Calculated properties

cubic Hf3N4 [I-43d] by rev-vdW-DF2 (remark: not checked against measurements) => E_form -1.7 eV/atom